Computed values

At the DD-RSH-CAM level, the Ir_Sb defect in stibnite (Sb₂S₃) (at the 4c position, 5 × S at ⟨d⟩ = 2.70 Å) (remark: this charge state isn't settled) shows a d_NN(Ir–S) at q = +1 of 2.32 angstrom, an iridium displacement from the lattice site in the +1 charge state of 0.42 angstrom, a d_NN(Ir–S) at q = 0 of 2.30 angstrom, an iridium displacement from the lattice site in the 0 charge state of 0.36 angstrom, a d_NN(Ir–S) at q = -2 of 2.32 angstrom and an iridium displacement from the lattice site in the -2 charge state of 0.38 angstrom.